compound  symmetry  theory  Fermi-level density of states [per eV per atom]
Ag5SbSe5  C2/m  DFT (r2SCAN)  0.37
Nb2Se3  C2/m  DFT (r2SCAN)  0.37
Hf2AuZn16  #160  DFT (r2SCAN)  0.21
La2NiPdP2  #187  DFT (r2SCAN)  0.27
Y3Pd2Si4  C2/m  DFT (r2SCAN)  0.38
Zr3Pt3In2Al  #38  DFT (r2SCAN)  0.24
Pd4InAl3  #146  DFT (r2SCAN)  0.27
Sc2Cr2Ge2C  I4/mmm  DFT (r2SCAN)  0.57
Ba2Sr2Cu  #123  DFT (r2SCAN)  0.91
Y3CoSi3  #12  DFT (r2SCAN)  0.51
RhPt2Cu  R-3m  DFT (r2SCAN)  1.09
Pd3As2  Ibam  DFT (r2SCAN)  0.38
YIn2Sn  P4/mmm  DFT (r2SCAN)  0.42
BaAg4Al4  #137  DFT (r2SCAN)  0.40
CaMgAg2Al2  #164  DFT (r2SCAN)  0.38
Pd14AgZn  Amm2  DFT (r2SCAN)  1.03
La2In3SnTe6  #12  r2SCAN+rVV10  0.38
Pr5Ru3Al2  #199  DFT (r2SCAN)  0.61
LaIrGa  #189  DFT (r2SCAN)  0.87
LaRuGa  #62  DFT (r2SCAN)  0.65
La6Sb5Se  #12  r2SCAN+rVV10  0.23
Ca2NiRuSi2  #115  DFT (r2SCAN)  0.55
BaYPt2Zn2  #164  DFT (r2SCAN)  0.62
L10 FePd  P4/mmm  DFT (r2SCAN)  0.61